Computed values

W(110), with half a layer of O in threefold hollows (2×1), surface W atom (bonded to O and 10 W, and to N of the adsorbate; 1.0 Å below the adsorbate-free surface's top heavy atom) beside the adsorbed product of the step SiH3(NiPr2) → SiH3* + NiPr2*, coverage 0.88 per nm² / PBEsol ΔSCF on r2SCAN+rVV10 geometries (remark: its lab check passed, but had no case like this; the product may have lower forms) / E$_B$(W 4f7/2) (E$_F$ = 0, calibrated to one experimental line) 31.69 eV / W 4f7/2 binding energy shift relative to the substrate peak 0.30 eV